Q: What does HLE17 give for Rb2SBr4 (I4/mmm)?
A: The average electron effective mass is 1.17 m0.

Q: What does r²SCAN+D3(BJ)-ATM give for NaLi₂VS₂Se₂ (Cmm2, #35)?
A: The average electron effective mass is 2.00 m0.

Task: estimate the DFT-PBEsol result for Al₄CS₂O₂ (Cmc2₁, #36).
Answer: average electron effective mass 0.34 m0

Q: What does DFT-r2SCAN give for Ag₂GeTe₂O (Cmc2₁, #36) (remark: doubtful: the gap is so narrow that the bands may be inverted)?
A: The average electron effective mass is 0.35 m0.

Task: estimate the mTASK result for AuAlS₂ (R3̄m, #166) (remark: doubtful).
Answer: average electron effective mass 0.37 m0

Task: estimate the DFT (LDA) result for In4AlP5 (R3m).
Answer: average electron effective mass 0.06 m0

Task: estimate the r²SCAN+rVV10 result for SrAl₂Ga₂S₇ (P1̄, #2) (remark: doubtful).
Answer: average electron effective mass 1.27 m0

Task: estimate the HLE17 result for TiRhAs (F4̄3m, #216).
Answer: average electron effective mass 0.65 m0

Task: estimate the DFT-PBEsol result for Ge₅S₂Se₂Te (R3m, #160) (remark: doubtful: it relaxed to a cell whose proportions differ from the given one's by over 8%).
Answer: average electron effective mass 0.13 m0

Q: What does optB88-vdW give for Rb₂KInI₂Br₂ (P2/m, #10) (remark: doubtful)?
A: The average electron effective mass is 0.52 m0.

Q: What does DFT-r2SCAN give for Cu₄Cd₂SiGeS₈ (Pm, #6)?
A: The average electron effective mass is 0.20 m0.

Task: estimate the DFT-PBEsol result for K₂AlTlTe₄ (I4̄2m, #121).
Answer: average electron effective mass 0.27 m0